DFT results

When NaTiSi2O6 in P-1 is calculated with r²SCAN+U, the electrons per atom (filled shells, Ti 3d) is 2.1, the band centre from the valence band top (filled shells, Ti 3d) is -3.29 eV, the electrons per atom (filled shells, Si 3p) is 0.9, the band centre from the valence band top (filled shells, Si 3p) is -7.13 eV, the electrons per atom (filled shells, O 2p) is 5.2 and the band centre from the valence band top (filled shells, O 2p) is -5.32 eV.
When Pd₄Mo in I4/m, No. 87 is calculated with DFT-r2SCAN, the electrons per atom (filled shells, Mo 4d) is 5.0, the band centre from the Fermi level (filled shells, Mo 4d) is -2.78 eV, the electrons per atom (filled shells, Pd 4d) is 9.2 and the band centre from the Fermi level (filled shells, Pd 4d) is -3.20 eV.
We ran DFT-r2SCAN on GaCu₂LaSr₂O₇ in Ima2, No. 46 and found that its electrons per atom (filled shells, La 5d) is 1.2, its band centre from the valence band top (filled shells, La 5d) is -3.46 eV, its electrons per atom (filled shells, La 4f) is 0.3, its band centre from the valence band top (filled shells, La 4f) is -2.22 eV, its electrons per atom (filled shells, Cu 3d) is 9.2 and its band centre from the valence band top (filled shells, Cu 3d) is -2.57 eV.
When C2H12Br4HgN6 in C2/c is calculated with r²SCAN+rVV10, the electrons per atom (filled shells, Hg 5d) is 10, the band centre from the valence band top (filled shells, Hg 5d) is -5.28 eV, the electrons per atom (filled shells, C 2p) is 1.8, the band centre from the valence band top (filled shells, C 2p) is -6.65 eV, the electrons per atom (filled shells, N 2p) is 4.2 and the band centre from the valence band top (filled shells, N 2p) is -5.49 eV.
When ZrRuPdGa in I-4m2 is calculated with DFT-r2SCAN, the electrons per atom (filled shells, Ga 4s) is 1.2, the band centre from the Fermi level (filled shells, Ga 4s) is -7.13 eV, the electrons per atom (filled shells, Ga 4p) is 2.3 and the band centre from the Fermi level (filled shells, Ga 4p) is -3.42 eV.
When RhSrSi₃ in I4mm, No. 107 is calculated with DFT-r2SCAN, the electrons per atom (filled shells, Rh 4d) is 8.5, the band centre from the Fermi level (filled shells, Rh 4d) is -3.14 eV, the electrons per atom (filled shells, Si 3p) is 2.8 and the band centre from the Fermi level (filled shells, Si 3p) is -3.46 eV.
When Zn₆PdCa₂ in P3̄m1, No. 164 is calculated with DFT-r2SCAN, the electrons per atom (filled shells, Pd 4d) is 9.6, the band centre from the Fermi level (filled shells, Pd 4d) is -3.17 eV, the electrons per atom (filled shells, Zn 3d) is 10 and the band centre from the Fermi level (filled shells, Zn 3d) is -7.52 eV.
When SnGaAg₄ in Imma, No. 74 is calculated with DFT-r2SCAN, the electrons per atom (filled shells, Ag 4d) is 9.8, the band centre from the Fermi level (filled shells, Ag 4d) is -5.15 eV, the electrons per atom (filled shells, Ga 4s) is 1.5, the band centre from the Fermi level (filled shells, Ga 4s) is -6.36 eV, the electrons per atom (filled shells, Ga 4p) is 2.5 and the band centre from the Fermi level (filled shells, Ga 4p) is -3.26 eV.
When ordered CaMg₀.₂Zn₀.₈ in P4/mmm, No. 123 is calculated with DFT-r2SCAN, the electrons per atom (filled shells, Zn 3d) is 10 and the band centre from the Fermi level (filled shells, Zn 3d) is -7.16 eV.
We ran DFT-r2SCAN on SrS2 in I4/mcm and found that its electrons per atom (filled shells, S 3p) is 4.8 and its band centre from the valence band top (filled shells, S 3p) is -3.22 eV.
We ran DFT-r2SCAN on Gd₄Si₃S₁₂ in P2₁/c, No. 14 and found that its electrons per atom (filled shells, Gd 5d) is 1.7, its electrons per atom (filled shells, Gd 4f) is 7.1, its band centre from the valence band top (filled shells, Gd 4f) is -4.58 eV, its electrons per atom (filled shells, Si 3p) is 2.2, its electrons per atom (filled shells, S 3p) is 4.6 and its band centre from the valence band top (filled shells, S 3p) is -2.20 eV.
When C₆H₅N₃O in P2₁/c, No. 14 is calculated with r²SCAN+rVV10, the electrons per atom (filled shells, N 2p) is 3.6 and the band centre from the valence band top (filled shells, N 2p) is -5.48 eV.
When Cu₂RhSr in Pmmn, No. 59 is calculated with DFT-r2SCAN, the electrons per atom (filled shells, Rh 4d) is 8.8, the band centre from the Fermi level (filled shells, Rh 4d) is -1.89 eV, the electrons per atom (filled shells, Cu 3d) is 9.8 and the band centre from the Fermi level (filled shells, Cu 3d) is -2.86 eV.
We ran DFT-r2SCAN on Ag₂YGdO₄ in P3̄m1, No. 164 and found that its electrons per atom (filled shells, Ag 4d) is 9.7, its band centre from the valence band top (filled shells, Ag 4d) is -2.49 eV, its electrons per atom (filled shells, Gd 5d) is 1.2, its band centre from the valence band top (filled shells, Gd 5d) is -2.75 eV, its electrons per atom (filled shells, Gd 4f) is 7.1 and its band centre from the valence band top (filled shells, Gd 4f) is -2.37 eV.
When RuNiBa₂O₆ in R3̄m, No. 166 is calculated with r²SCAN+U, the electrons per atom (filled shells, Ba 5p) is 5.9, the band centre from the Fermi level (filled shells, Ba 5p) is -11.16 eV, the electrons per atom (filled shells, Ni 3d) is 8.2, the band centre from the Fermi level (filled shells, Ni 3d) is -3.41 eV, the electrons per atom (filled shells, Ru 4d) is 5.5 and the band centre from the Fermi level (filled shells, Ru 4d) is -4.85 eV.
When Sc4Pt3Sn in R-3m is calculated with DFT-r2SCAN, the electrons per atom (filled shells, Sn 5p) is 3.2 and the band centre from the Fermi level (filled shells, Sn 5p) is -3.28 eV.